{"formula": "amorphous ZrO2/Pt3Cu interface", "xc": "r2SCAN with HSE06 band edges", "remark": "a learned potential made the glass; doubtful", "p-type barrier height [eV]": 2.97}
{"formula": "CaMg2N2 (0001)/Ge (111) heterojunction", "xc": "r2SCAN+rVV10 with HSE06 band edges", "valence band step from Ge to CaMg2N2 [eV]": -1.12, "conduction band step from Ge to CaMg2N2 [eV]": 1.51}
{"formula": "MgAl2S4 on PtTe2", "xc": "HSE06 with r2SCAN's spin-orbit shift", "calculated band gap of PtTe2 [eV]": 0.646, "calculated band gap of MgAl2S4 [eV]": 3.02}
{"formula": "P63/mmc Nb2GaC(0001) on R-3m RbLuSe2(0001)", "xc": "r2SCAN+rVV10", "shortest nearest-neighbour distance across the interface [Å]": 3.73, "interface dipole [eV]": 3.12}
{"formula": "TaRuSb (100)/Ba2ZrO4 (001) interface, lattice match 2", "xc": "r2SCAN+rVV10", "interface separation energy [J m⁻²]": 1.44, "shortest nearest-neighbour distance across the interface [Å]": 2.00, "interface dipole [eV]": 1.96}
{"formula": "Au (100) contact to MgO (100)", "xc": "r2SCAN+rVV10 with HSE06 band edges", "remark": "this method failed a lab check: a barrier's change between two metals on one substrate", "n-type barrier height [eV]": 3.65, "p-type barrier height [eV]": 3.04}
{"formula": "BeSe (110)/SnO (001) heterojunction", "xc": "r2SCAN+rVV10 with HSE06 band edges", "valence band step from SnO to BeSe [eV]": -2.14, "conduction band step from SnO to BeSe [eV]": 0.952}
{"formula": "Ag (100)/KLaS2 (10-14) interface", "xc": "r2SCAN+rVV10", "shortest nearest-neighbour distance across the interface [Å]": 2.65, "interface dipole [eV]": 1.34}
{"formula": "Ag3Sn (100) contact to BAs (111)B", "xc": "r2SCAN+rVV10 with HSE06 band edges", "remark": "this method failed a lab check: a barrier's change between two metals on one substrate", "n-type barrier height [eV]": 1.55, "p-type barrier height [eV]": 0.201}
{"formula": "Er (0001)/SrCuAs (10-10) interface", "xc": "r2SCAN+rVV10", "shortest nearest-neighbour distance across the interface [Å]": 2.55, "interface dipole [eV]": -0.0824}
{"formula": "cubic CdS (110)/MgF2 (101) interface, lattice match 2", "xc": "r2SCAN+rVV10", "interface separation energy [J m⁻²]": 0.368, "shortest nearest-neighbour distance across the interface [Å]": 2.33, "interface dipole [eV]": 0.111}
{"formula": "Hf (0001)/hexagonal CdSe (10-10) interface", "xc": "r2SCAN+rVV10", "shortest nearest-neighbour distance across the interface [Å]": 2.68, "interface dipole [eV]": -0.537}